Computed values

Within PET-OMat-S (machine-learned potential), Hg₃MgSeTe₂S in Pm, monoclinic (remark: without LO-TO splitting) is found to have a highest-frequency Γ mode without LO–TO splitting of 324 cm⁻¹.

Within MACE-MPA-0 (machine-learned potential), Au₇Co intermetallic in Fm3̄m, cubic (remark: not the ground state) is found to have a formation enthalpy of 0.14 eV atom⁻¹.

B3N2Sb in P-4m2 was studied in DFT-LDA, where its density of states within about 0.4 eV of the Fermi energy equals 0.184 states/eV per atom.

Within WC, ScRh2NiB in P4/mmm is found to have a V/N of 12.9 Å³/atom.

the molybdenum tungsten carbide Mo₂W₃C₅ in Amm2, orthorhombic (constrained to the Ta₂W₃C₅ lattice) was studied in r2SCAN meta-GGA, where its electron-phonon interaction constant lambda equals 0.179 and its 300 K electron mean free path equals 18.98 nm.

ScAuAg intermetallic in I4mm, tetragonal was studied in BEEF-vdW, where its formation enthalpy equals -0.53 eV atom⁻¹.

Within r2SCAN meta-GGA, Sc₂Y₂Se₃S in Pm, monoclinic (-1% (001) biaxial strain) is found to have a cell parameter a of 6.608 angstrom, a b-axis lattice constant of 3.801 angstrom, a cell parameter along the c axis of 7.140 angstrom, a theoretical density of 5.227 g cm⁻³, an average nearest-neighbor distance ⟨dNN⟩ of 2.672 angstrom and a shortest Y–neighbor distance in the first coordination shell of 2.743 angstrom.

Within TASK, GeBi₂Te₄ in R3̄m, rhombohedral (uniaxially strained by -1.2% along [11̄00]) is found to have a theoretical Eg (direct) of 1.069 eV. In experiments on unstrained GeBi2Te4 (trigonal, R-3m), the band gap is 0.19 eV.

Within DD-r²SCANH, the magnesium zinc telluride MgZnTe₂ in R3m, rhombohedral is found to have a theoretical Eg (direct) of 2.626 eV.

the zinc tin lead antimonide Zn₂SnPbSb₄ in I4̄, tetragonal was studied in GGA-PBEsol, where its V/N equals 31.7 Å³/atom.

the potassium gold silver sulfide K₂AuAgS₂ in C2/m, monoclinic was studied in EV93 (remark: doubtful), where its harmonic average of the effective mass of holes over crystal directions equals 0.498 mₑ.

Within MACE-MPA-0 (machine-learned potential), AuTa₄C₂S in P6̄m2, hexagonal (remark: doubtful: it relaxed to a cell whose proportions differ from the given one's by over 8%) is found to have a G_VRH of 67.00 GPa, an isotropic Young's modulus in the Voigt–Reuss–Hill (VRH) scheme of 179.7 GPa, an elastic stiffness coefficient c11 of 314.0 GPa, an elastic stiffness coefficient c12 of 106.2 GPa, an elastic stiffness coefficient c13 of 145.3 GPa and an elastic stiffness coefficient c33 of 277.8 GPa.